DFT results

HgMg₃STe₃ (P3m1, no. 156) | MACE-MPA-0 (machine-learned potential) | bulk modulus B0: 37 GPa
Ta4Pd3Pt3 (Cmmm) | GGA-PBEsol | density of states within about 0.4 eV of the Fermi energy: 0.657 states/eV per atom | GH: 95.07 GPa | VRH-averaged elastic modulus E: 251.7 GPa | maximum phonon frequency at Γ (simulation cell): 202.6 cm⁻¹ | energy of mixing ΔE_mix (reference states: Ta₂Pd₃ and Ta₂Pt₃, both in space group I4/mmm): -8.762 meV per atom | Poisson's ratio νH in the Hill approximation: 0.324